Calculated properties

Calculations on Ag2ZnSiO4 (Pc) (+3% biaxial strain in the (001) plane) with hybrid DFT (HSE06) yield a maximum first-shell bond length around oxygen of 1.648 angstrom and a perpendicular strain ε_⊥ along the (001) normal of -3.421 %.

Calculations on Cd₂K₂OSe₂ (C2/m, monoclinic) (-3% biaxial strain in the (010) plane) with hybrid DFT (HSE06) yield a maximum first-shell bond length around oxygen of 2.091 angstrom and a perpendicular strain ε_⊥ along the (010) normal of 1.626 %.

Calculations on NiSbO₂ (C222₁, orthorhombic) with DFT (r2SCAN) yield a maximum first-shell bond length around oxygen of 2.268 angstrom.

With DFT (r2SCAN), we obtain for brownmillerite Sr2In2O5 (Ima2) (+1.6% uniaxial strain along [100]) a maximum first-shell bond length around oxygen of 2.672 angstrom and an average strain perpendicular to the loading direction of -0.530 %.

With DFT (r2SCAN), we obtain for WO3 (P21/c) (+1.2% shear strain between [001] and [010]) a maximum first-shell bond length around oxygen of 2.005 angstrom.

Calculations on SiO2 (P21/c) (-0.75% biaxial strain in the (100) plane) with DFT (r2SCAN) yield a maximum first-shell bond length around oxygen of 1.614 angstrom and a perpendicular strain ε_⊥ along the (100) normal of -1.718 %.

With DFT (r2SCAN), we obtain for aluminum zirconium oxide (Al₂ZrO₅) (Cmcm, orthorhombic) (-0.5% biaxial strain in the (001) plane) a maximum first-shell bond length around oxygen of 2.261 angstrom and a perpendicular strain ε_⊥ along the (001) normal of 0.576 %.

With rVV10, we obtain for IO₂F (Cc, monoclinic) (+1% biaxial strain in the (010) plane) a maximum first-shell bond length around oxygen of 1.893 angstrom and a perpendicular strain ε_⊥ along the (010) normal of -0.807 %.

Calculations on α-PbO₂ (Pbcn, orthorhombic) (+1% uniaxial strain along [100]) with DFT (r2SCAN) yield a maximum first-shell bond length around oxygen of 2.240 angstrom and an average strain perpendicular to the loading direction of -0.456 %.

With hybrid DFT (HSE06), we obtain for ScYGe₂O₇ (C2, monoclinic) (-2.4% biaxial strain in the (001) plane) a maximum first-shell bond length around oxygen of 1.750 angstrom and a perpendicular strain ε_⊥ along the (001) normal of 2.524 %.

Calculations on MgSiO₃ (C2/m, monoclinic) (+0.8% biaxial strain in the (001) plane) with DFT (r2SCAN) yield a maximum first-shell bond length around oxygen of 1.705 angstrom and a perpendicular strain ε_⊥ along the (001) normal of -0.263 %.

With DFT (r2SCAN), we obtain for La₂SeO₅ (Aem2, orthorhombic) (at 4 GPa) a maximum first-shell bond length around oxygen of 2.365 angstrom and a ΔV/V of -5.563 %.

Calculations on fergusonite TaYO₄ (C2/c, monoclinic) (at 3 GPa) with hybrid DFT (HSE06) yield a maximum first-shell bond length around oxygen of 1.939 angstrom and a ΔV/V of -1.771 %.

Calculations on calcium vanadium oxide (Ca₂V₂O₇) (P-1, triclinic) with DFT (r2SCAN) yield a maximum first-shell bond length around oxygen of 1.861 angstrom.

With DFT (r2SCAN), we obtain for LaLuNb2O8 (Cm) (+2% biaxial strain in the (001) plane) a maximum first-shell bond length around oxygen of 2.398 angstrom and a perpendicular strain ε_⊥ along the (001) normal of -1.416 %.

Calculations on mercury molybdenum oxide (HgMoO₄) (C2/c, monoclinic) with DFT (r2SCAN) yield a maximum first-shell bond length around oxygen of 2.385 angstrom.